interstitial H in amorphous Sn-Zn-O with an Sn/Zn atomic ratio of 1/2, site-averaged value | HISS (remark: a learned potential made the glass; leaves out levels buried in the valence band, so may be too shallow; some of its traps are shallow in r2SCAN, and may ionise in a larger cell) | occupied H single-particle level referenced to the conduction band edge, charge -1 -2.80 eV
aqueous reaction of HF with SiF₃–N(SiH₃)₂ (a molecular model of silicon nitride) to cleave the Si–N linkage, associative attack at 1 molar etchant, with 6 more water molecules included explicitly | ωB97M-V/SMD//B3LYP-D4 (remark: this method missed its lab check) | ΔE(INT4, adduct) vs. separated reactants -107.0 kJ mol⁻¹ | electronic energy of the fifth saddle point (breaking of the silicon–nitrogen bond) measured from the separated-reactant limit -86.0 kJ mol⁻¹ | electronic energy change from the isolated reactants to the product complex -108.2 kJ mol⁻¹
amorphous In-Ga-Zn-O (In:Ga:Zn = 2:1:1), O atom (of a hydroxyl; neighbours Ga at 1.91 Å (which has 5 O), Zn at 2.15 Å (4 O); H at 0.977 Å; 0.98 Å from the defect) at interstitial H (charge -1; as a hydroxyl; nearest metals Ga at 2.4 Å, In at 2.5 Å, Ga at 2.7 Å, Zn at 2.7 Å and In at 2.7 Å) | LAK ΔSCF on r2SCAN geometries (remark: a learned potential made the glass; metals trap two of the electrons, and in HSE06 such forms are almost never as stable as charge +1; includes a lasting rearrangement of the glass; without the cell's charged background, about 0.2 eV higher per unit of positive charge) | O 1s chemical shift in binding energy, referenced to the average of all O sites in the defect-free film 0.72 eV
aqueous-phase scission of the Si–Si bond in SiH₃-SiH₃ (a molecular model of silicon) by HF, associative attack at 1 molar etchant, with 2 more water molecules included explicitly | ωB97M-V/C-PCM//B3LYP-D4 (remark: this method missed its lab check; the change with temperature is unreliable) | log₁₀(k_TST/s⁻¹) per bond (80 °C, [etchant] = 1 M) -8.7
CH₃ on Al/Co-terminated CoAl(110) at a CH₃ precoverage of 6.6 per nm², slab cell with a surface area of 0.91 nm² | rev-vdW-DF2 (remark: this method missed its lab check on clean surfaces) | adsorption energy E_ads (negative = bound) -1.49 eV | ΔE_ads relative to the clean surface (positive = weaker adsorption) 0.81 eV
reconstructed adsorbate-free β-Si₃N₄(0001), one impact of a neutral 25 eV O atom, incident along the normal, aimed at a point 0.1 Å from the highest Si atom, on a line that passes 0.10 Å from Si 0.6 Å below the top and 1.66 Å from N at the top, slab at 0 K, at the moment of the greatest force on the projectile | DFT-r2SCAN (remark: not checked against measurements; one trajectory, not a mean) | relative potential energy (reference: substrate at rest, projectile far from the surface) 17.17 eV
the gas-phase protolysis AlH(CH3)F + HF → AlHF2 + CH4 | transition-state theory with Eckart tunneling on ωB97M-V//ωB97X-D3(BJ) (remark: this method missed its lab check on rates; overstated, as the saddle lies below the reactants) | log10 of the high-pressure-limit rate constant (cm³ molecule⁻¹ s⁻¹) at 100 °C -10.4 | log10 of the high-pressure-limit rate constant (cm³ molecule⁻¹ s⁻¹) at 200 °C -10.9 | log10 of the high-pressure-limit rate constant (cm³ molecule⁻¹ s⁻¹) at 300 °C -11.2 | log10 of the high-pressure-limit rate constant (cm³ molecule⁻¹ s⁻¹) at 400 °C -11.4
zinc-blende ZnS (space group F-43m), Hf on Zn's site | DFT-r2SCAN | Bader charge on Hf for defect charge state q = +2 2.20 e | Bader charge on Hf for defect charge state q = +1 1.89 e | Bader charge on Hf for defect charge state q = 0 1.57 e
one rhenium atom on free-standing monolayer 1H-WSe₂ with oxygen in place of one selenium of the upper face | HSE06+rVV10 on r2SCAN+rVV10 geometries (remark: not checked against measurements; a trap on the path costs more to leave; leaving the opening costs more; this method shows no barrier at that structure) | crossing barrier from the upper face to the lower face, with the landed adatom as initial state -0.16 eV
gas-phase abstraction by a Br atom from Ru(C4H6)(PhEt) giving Ru(cyclo[C(CHCH₃)CHCHCHCHCH])(CH₂CHCHCH₂) and HBr, PhEt: ethylbenzene | r2SCAN-D4//ωB97X-D3(BJ) (remark: the same calculation in ωB97M-V missed its lab check on activation energies; the saddle lies below the separated products) | enthalpic barrier at 298 K from infinitely separated reactants along the doublet reaction path -58.0 kJ mol⁻¹
Al4Sb3As (space group P-43m), interstitial K, an ordered alloy | DFT-HSE06 (remark: a lower state may be missing; this method missed its lab check) | upper limit of the stable charge-state range 1 e | lowest charge state that is stable 0.00 e
clean Ta(110), reacted SiF4 (split into F3Si (on Ta) and F (on Ta)), θ = 0.81 nm⁻² | r2SCAN on r2SCAN+rVV10 geometries (remark: other products may be lower) | surface work function in the presence of the adsorbate 5.02 eV